{"compound": "amorphous indium gallium zinc oxide with an atomic ratio of In:Ga:Zn = 4:1:1", "system": "O atom (bonded to 2 In and 1 Ga; 3.40 Å from the defect) at an O vacancy holding one H (charge +1; as H on metal; the missing O was bonded to 2 In, 1 Ga and 1 Zn; nearest metals Ga at 1.6 Å, Zn at 2.1 Å, In at 2.4 Å, In at 2.5 Å and Ga at 3.2 Å)", "method": "HSE06 on r²SCAN geometries", "remark": "such values missed their lab check; a learned potential made the glass", "quadrupole coupling C_Q of ¹⁷O [MHz]": 5.91}
{"compound": "Ge(111) with a monolayer of H (one on each outermost Ge atom)", "system": "etch step (*Ge)SiCl3 + HCl(g) → *GeH + SiCl4(g) (HCl breaking the last Si-Ge back bond), 1.25 nm² surface cell", "method": "r²SCAN+rVV10", "remark": "not checked against measurements", "adsorption energy before reaction (negative if bound) [eV]": -0.20, "reaction energy (from the separated reactants to the separated products) [eV]": -0.33, "reaction energy (from the separated reactants to the adsorbed products, before desorption) [eV]": -0.59, "desorption energy of the gaseous product [eV]": 0.26}
{"compound": "Te-substituted GaP (F-43m, 3.12% Te occupancy on the P site, 7.7×10²⁰ cm⁻³)", "system": "periodic charge-neutral doping, pristine r2SCAN lattice constants, SOC not included", "method": "DFT (r2SCAN)", "remark": "not checked against measurements", "energy of the conduction valley at L relative to the band edge (undoped host) [eV]": 0.184, "change on doping in the energy of the conduction valley at L relative to the band edge [eV]": 0.034, "energy of the conduction valley at Γ relative to the band edge (undoped host) [eV]": 0.486, "change on doping in the energy of the conduction valley at Γ relative to the band edge [eV]": 0.032}
{"compound": "wurtzite-structure GaN containing 25 at.% calcium and 12.5 at.% niobium relative to total cations", "system": "stress-free, Ga₃₀Ca₁₂Nb₆N₄₈ SQS supercell, one configuration", "method": "DFT (LDA)", "remark": "not checked against measurements; functionals disagree widely", "electromechanical coupling kt² [%]": 1.7}
{"compound": "amorphous HfO2 with 6.7 F per nm²", "system": "F atom (bonded to Mo, and to Hf of the surface; one of 3 alike) of intact adsorbed MoF6, coverage 0.84 per nm²", "method": "HSE06 ΔSCF on r²SCAN+rVV10 geometries", "remark": "its lab check passed, but had no case like this; one small patch, and a learned potential made the glass; the surface is metastable, as it has a lower form; a bond of the surface opens", "core-level F 1s binding energy (from the vacuum level of the adsorbate-free surface, calibrated to one measured line) [eV]": 690.65}
{"compound": "hydroxylated (0001) surface of hexagonal La₂O₃ with 10.0 OH groups per nm²", "system": "C atom (in C2H6In; bonded to 3 H and In; one of 2 alike) of the adsorbed product of the step O-H* + InMe3 → O-InMe2* + CH4, adsorbed at an areal density of 0.83/nm²", "method": "HSE06 ΔSCF on r²SCAN+rVV10 geometries", "remark": "not checked against measurements; one of several forms of this termination; the surface is metastable, as it has a lower form; the product may have lower forms; a little less sure, as it converged slowly", "core-level C 1s binding-energy shift (relative to C bonded to 3 H and In in gaseous InMe3) [eV]": -1.33}
{"compound": "SiO₂/Si₀.₇₅Ge₀.₂₅(001) interface with the Si₀.₇₅Ge₀.₂₅ strained to Si", "system": "Si dangling bond (backed by two Si and one Ge, a model of the Pb1 centre) near the interface, 1.0 Å into the Si0.75Ge0.25 from interface 1, total charge 0, reaction: Si• + H2S → Si-SH + H", "method": "DFT (r2SCAN)", "remark": "one path at one site in one model; an end point may not be fully relaxed; the end is hardly a minimum; not checked against measurements", "reverse barrier [eV]": 0.01, "reaction energy (final less initial state) [eV]": 1.72}
{"compound": "C11b MoSi₂ (112)[1-10] symmetric tilt GB with Ru on Mo sites", "system": "2.44 at/nm² of solute", "method": "DFT (r2SCAN)", "shortest Ru-Si distance [Å]": 2.44, "shortest Ru-Mo distance [Å]": 3.04, "Bader charge of the Ru solute [e]": -0.78, "expansion normal to the boundary, relative to the clean one [Å]": 0.01}
{"compound": "a-InGaZnO₄", "system": "O atom (bonded to 3 In and 1 Zn; 3.48 Å from the defect) at interstitial H (charge +1; as a hydroxyl; nearest metals Zn at 2.6 Å, In at 2.6 Å, Ga at 2.6 Å, In at 2.7 Å and Zn at 2.8 Å)", "method": "HSE06 on r²SCAN geometries", "remark": "such values missed their lab check; a learned potential made the glass; includes a lasting rearrangement of the glass", "quadrupole coupling C_Q of ¹⁷O [MHz]": 4.94}
{"compound": "amorphous Al2O3 on amorphous InGaZnO4", "system": "Zn atom (bonded to 1 H at 1.63 Å and 3 O at 1.97 to 2.03 Å; bonded to the added H; 5.9 Å into the amorphous InGaZnO4 from the interface) at an O vacancy with added 2 H (charge +2; 6.8 Å into the amorphous InGaZnO4 from the interface) in a stack", "method": "HSE06 ΔSCF", "remark": "atoms' shifts narrowly missed their lab check; one small model of the interface; includes a wider rearrangement of the stack; atoms move off their sites", "core-level Zn 2p binding-energy shift (relative to the same atom without the defect) [eV]": 0.44}
{"compound": "monoclinic ZrO2", "space_group": "P21/c", "system": "Hf on Zr's site next to Ti on Zr's site, charge -2, spin 1, about C1 symmetry, nucleus: O with 2 Zr at 2.11 to 2.23 Å, 1 Hf at 2.15 Å and 1 Ti at 2.25 Å, 2.25 Å from the atom with the most spin", "method": "hybrid DFT (HSE06)", "isotropic ¹⁷O hyperfine coupling a [MHz]": 1.37, "axial ¹⁷O hyperfine coupling b (A∥ = a + 2b) [MHz]": -1.32, "quadrupole coupling eQVzz/h of ¹⁷O [MHz]": 0.38, "field-gradient asymmetry η": 0.35, "net spin on the atom (in its Voronoi cell) [electrons]": 0.038, "net p spin on the atom (in its PAW sphere) [electrons]": 0.003}
{"compound": "(-111) surface of β-ZrF₄", "system": "reaction ZrI4* → Zr vacancy + ZrI4(g) at a top Zr atom (originally bonded to 6 F), 1.80 nm² surface cell", "method": "rev-vdW-DF2//r²SCAN+rVV10", "remark": "not checked against measurements", "desorption energy of the etch product [eV]": 0.44}